DFT results

Crystal	Space group	Case	Theory	Remark	Result
W2SeTe3	Pm	Nb substituting for W (site 2 of 4), 25% Nb	DFT (r2SCAN)	-	density of states within about 0.4 eV of the Fermi energy 0.307 states/eV per atom
ordered In₀.₅Ga₀.₅	Pm-3m, cubic	neutral vacant Ga site (Va(Ga)), 32-atom cell	DFT (PBEsol)	doubtful	density of states within about 0.4 eV of the Fermi energy 0.438 states/eV per atom
W5Mo2C7	Cm	neutral C vacancy (site 6 of 7), 42-atom cell	DFT (PBE)	-	density of states within about 0.4 eV of the Fermi energy 0.212 states/eV per atom
W₂Mo₂Se₃Te₅	Pm, monoclinic	-	r2SCAN+D3(BJ)	-	density of states within about 0.4 eV of the Fermi energy 0.247 states/eV per atom
tantalum(IV) carbide (TaC)	Immm, orthorhombic	-	rSCAN	-	density of states within about 0.4 eV of the Fermi energy 0.304 states/eV per atom
ZrCuSiAs	P4/nmm, tetragonal	-	DFT (PBE)	-	density of states within about 0.4 eV of the Fermi energy 0.207 states/eV per atom
Ti₃V₂Si₃	P6₃/mcm, hexagonal	-	DFT (PBEsol)	-	density of states within about 0.4 eV of the Fermi energy 0.681 states/eV per atom
Hf₂NbTi₂C₅	R3m, rhombohedral	substitutional B on the C site (B(C)) (site 2 of 5), 20% B	DFT (PBE)	doubtful	density of states within about 0.4 eV of the Fermi energy 0.273 states/eV per atom
Co₃PdSi₄	R3, rhombohedral	neutral Pd on the Si site (Pd(Si)) (next to 6 Co, 1 Pd and 6 Si), 32-atom cell	DFT (PBEsol)	doubtful: the average over energy may be far from the value at the Fermi level itself, and can even change the other way	density of states within about 0.4 eV of the Fermi energy 0.371 states/eV per atom
MnP-type palladium monogermanide	-	-	DFT (PBE)	-	density of states within about 0.4 eV of the Fermi energy 0.267 states/eV per atom
Sr₂NbTiO₆	P4/mmm, tetragonal	-	PBEsol+U	-	density of states within about 0.4 eV of the Fermi energy 0.216 states/eV per atom
PdPtTe₄	C2/m, monoclinic	-	LAK	-	density of states within about 0.4 eV of the Fermi energy 0.402 states/eV per atom
TiTaNbC3	Imm2	-	DFT (PBE)	-	density of states within about 0.4 eV of the Fermi energy 0.309 states/eV per atom
MoVS₄	P-6m2, hexagonal	substitutional Br on the S site (Br(S)) (next to 3 V), 1 in 16	DFT-LDA	-	density of states within about 0.4 eV of the Fermi energy 0.309 states/eV per atom; net spin magnetization integrated over the cell 0.001 Bohr magnetons; largest atomic spin magnetic moment 0.001 Bohr magnetons
Na₂AuSn	F-43m, cubic	-	DFT (r2SCAN)	-	density of states within about 0.4 eV of the Fermi energy 0.332 states/eV per atom
NbSiAs	P4/nmm, tetragonal	substitutional Ta on the Nb site (Ta(Nb)), 1 in 8	DFT (PBEsol)	-	density of states within about 0.4 eV of the Fermi energy 0.237 states/eV per atom
CdI2-type iron dibromide	P-3m1, trigonal	substitutional Sb on the Fe site (Sb(Fe)), 11.1% Sb	DFT-LDA	-	density of states within about 0.4 eV of the Fermi energy 0.641 states/eV per atom; spin polarisation in the vicinity of the Fermi level -99.77 %; net spin magnetization integrated over the cell 31 Bohr magnetons; largest atomic spin magnetic moment 3.271 Bohr magnetons
BiRuO₃	R3c, rhombohedral	substitutional Pd on the Ru site (Pd(Ru)), 25% Pd	PW91	-	density of states within about 0.4 eV of the Fermi energy 0.612 states/eV per atom
MgAl₂	Cmmm, orthorhombic	neutral vacant Al site (Va(Al)) (site 2 of 3), 36-atom cell	r2SCAN+rVV10	-	density of states within about 0.4 eV of the Fermi energy 0.388 states/eV per atom
ordered W₀.₇₅Mo₀.₂₅Te₂	Pm, monoclinic	substitutional Bi on the Te site (Bi(Te)) (site 6 of 8), 12.5% Bi	rev-vdW-DF2	-	density of states within about 0.4 eV of the Fermi energy 0.413 states/eV per atom
ZrMoS₄	Pmmn, orthorhombic	-	DFT (PBEsol)	-	density of states within about 0.4 eV of the Fermi energy 0.571 states/eV per atom
Mg6AlSn	P-6m2	-	DFT (r2SCAN)	-	density of states within about 0.4 eV of the Fermi energy 0.387 states/eV per atom
Ga₃AsSb₂	P3m1, trigonal	substitutional Se on the As site (Se(As)), 1 in 4	revPBE	-	density of states within about 0.4 eV of the Fermi energy 0.117 states/eV per atom
In₄P₃N	P-43m, cubic	neutral P on the In site (P(In)), 32-atom cell	DFT (PBEsol)	-	density of states within about 0.4 eV of the Fermi energy 0.067 states/eV per atom